Compound & Case & Method & Remark & Dopant-induced mean bond-vector change of cation layer 7 (layers counted from the polarization's positive face) [Å] \\
\hline
free-standing wz-GaN(0001) (bulk space group P6_3mc, thickness of 7 cation layers) & 2×2 cell, with 3 × (OH⁻ added on the positive face and H⁺ added on the negative face), doped with 1 Sc for Ga per 35 Å² cell, dopants in the outermost cation layer at the polarization's negative face & r2SCAN+rVV10 & not checked against measurements & 0.09 \\
free-standing wz-ZnO(0001) (bulk space group P6_3mc, thickness of 7 cation layers) & 2×2 cell, with 2 × (OH⁻ added on the positive face and H⁺ added on the negative face), doped with 1 Be for Zn per 36 Å² cell, dopants in the outermost cation layer at the polarization's positive face & r2SCAN+rVV10 & not checked against measurements & 0.00 \\
free-standing wz-ZnO(0001) (bulk space group P6_3mc, thickness of 7 cation layers) & 2×2 cell, with 2 × (OH⁻ added on the positive face and H⁺ added on the negative face), doped with 1 In for Zn and 1 N for O per 36 Å² cell, dopants in the outermost cation layer at the polarization's positive face & r2SCAN+rVV10 & not checked against measurements & 0.00 \\